Simulation summary

| formula | system | functional | remark | result |
|---|---|---|---|---|
| reaction Ru(cyclo[C(C(CH3)2)CHCHC(CH3)CHCH])(chd)* → Ru(chd)* + cyclo[C(C(CH3)2)CHCHC(CH3)CHCH]* on Ru(10-11) | chd: 1,3-cyclohexadiene | rev-vdW-DF2 | this method puts whole depositions too far uphill; an adsorbate's ring lies on the surface, and has nearly left its metal | reaction energy (each species adsorbed separately) -0.41 eV |
| the reaction SiCl3F* → SiCl2F* + Cl* on Si-terminated ZrSi2(021) (axes c < a < b) | - | RPBE//rev-vdW-DF2 | not checked against measurements | reaction energy (each species adsorbed separately) -1.06 eV |
| bare Ge(100), with buckled dimers (p(2×2)) | reaction MoO2Cl2 → MoO2Cl* + Cl* (dissociative adsorption), 1.28 nm² cell | RPBE//r2SCAN+rVV10 | not checked against measurements; its electronic state is in doubt | reaction energy (from the separated reactants to the product) -0.71 eV |
| H loss from adsorbed HCOOH to give HCOO* and H* on Ir(211) after preadsorption of 1.6 C5H5 per nm² | 1.82 nm² cell | r2SCAN+rVV10//rev-vdW-DF2 | not checked against measurements | reaction energy (each species adsorbed separately) -1.38 eV |
| otherwise bare GaN(101̄0) | reaction In(CH3)2* + H* → InCH3* + CH4(g) (elimination from an adsorbed fragment; the group's CH3 leaves with the other site's H) at two bonded surface atoms (Ga-H and N-In(CH3)2), 1.32 nm² cell | RPBE//r2SCAN+rVV10 | not checked against measurements; the surface rearranged as it relaxed | reaction energy (to the separated products) -0.18 eV; reaction energy (to the adsorbed products, before desorption) -0.04 eV; desorption energy of the gaseous product -0.14 eV |
| elementary step Ta(CH₃)(NH₃)Cl₂(ad) → Ta(CH₃)Cl₂(ad) + NH₃(ad) on ε-TaN(101̄1) terminated by N atoms | - | RPBE//rev-vdW-DF2 | this method puts whole depositions too far uphill | reaction energy (each species adsorbed separately) -0.72 eV |
| adsorbed AlClI → adsorbed AlCl + adsorbed I on θ-CuAl₂(101) with Al/Cu termination | - | RPBE//rev-vdW-DF2 | this method puts whole depositions too far uphill | reaction energy (each species adsorbed separately) -0.28 eV |
| amorphous TeO2 | reaction Te-O + HF → Te-F + H-O of one molecule with one Te-O bond, at one 1.89 Å bond picked for a low transition state, with the attacked Te bonded to 4 O, and the leaving O to 2 Te at an angle of 107° to the bond | PBE0-D3(BJ) on r2SCAN+rVV10 geometries | the same calculation in r2SCAN+rVV10 missed its lab check on reaction energies; a learned potential made the glass | reaction energy (from the free gas and the empty glass, negative if favourable) -0.39 eV |
| clean (110) facet of In₀.₅Ga₀.₅As | etch step *Ga + *AsH2 + HCl(g) → *Ga-Cl + AsH3(g) (HCl turning AsH2 into AsH3, with its Cl going to Ga; once the site has reacted with 2 HCl), 1.46 nm² cell | RPBE//r2SCAN+rVV10 | not checked against measurements; other bonds change too; the alloy is an ordered stand-in | reaction energy (from the separated reactants to the separated products, at the best site found) -1.14 eV |
| Si(110) (rest of the surface covered with H) | reaction BH2* + H* → BH* + H2(g) (elimination from an adsorbed fragment; the group's H leaves with the other site's H) at two bonded surface atoms (Ge-BH2 and Ge-H), 1.25 nm² cell | RPBE//r2SCAN+rVV10 | not checked against measurements | reaction energy (to the separated products) 1.17 eV |
| bare a-InGaZnO₄ | etch step Cl2(g) → Cl (on 1 O) + Cl (on 1 Zn) (Cl2 breaking its Cl-Cl bond), 1.16 nm² cell | rev-vdW-DF2//r2SCAN+rVV10 | not checked against measurements; one patch of a glass that a learned potential made; the molecule's bond ends only stretched, and its full parting wasn't followed | reaction energy (from the separated reactants to the product) -1.09 eV |
| SiI₃N(CH₃)₂* → N(CH₃)₂* + SiI₃* on Si/Ti-terminated Ti₅Si₃(0001) | - | optB88-vdW//rev-vdW-DF2 | not checked against measurements; the program warned about an electronic state | reaction energy (each species adsorbed separately) -2.52 eV |
| hydroxylated monoclinic HfO2(001), with 7.6 bridging OH per nm² | reaction O-H* + SiH3(NiPr2) → O-SiH3* + HNiPr2 (first ligand exchange), 1.06 nm² cell | RPBE//r2SCAN+rVV10 | not checked against measurements; other bonds change too | reaction energy (from the separated reactants to the separated products) -0.41 eV; reaction energy (from the separated reactants to the adsorbed products, before desorption) 0.16 eV; desorption energy of the gaseous product -0.56 eV |
| elementary step CCHCHC(O)CCHCHC* + * → CCHCHCCCHCHC* + O* on Pt(111) | - | rev-vdW-DF2 | not checked against measurements | reaction energy (each species adsorbed separately) 0.35 eV |
| Al(iPr-amd)(C₂H₅)₂* → Al(C₂H₅)₂* + iPr-amd* on the Al-terminated NiAl(100) surface | iPr-amd: N,N'-diisopropylacetamidinate | rev-vdW-DF2 | this method puts whole depositions too far uphill; a bond is so stretched that an adsorbate may be little more than its pieces | reaction energy (each species adsorbed separately) -0.64 eV |
| a-SiO₂ at a surface coverage of 4.1 OH/nm² | reaction O-H* + O-SiHMe(OEt)* → (O)2SiHMe* + EtOH (later ligand exchange; following O-H* + SiHMe(OEt)2 → O-SiHMe(OEt)* + EtOH; the grafted Si is bonded to one O of the surface), 1.45 nm² cell | RPBE//r2SCAN+rVV10 | not checked against measurements; one patch of a glass that a learned potential made; the reference surface relaxed to a lower form | reaction energy (to the separated products) 0.30 eV; reaction energy (to the adsorbed products, before desorption) 0.36 eV; desorption energy of the gaseous product -0.07 eV |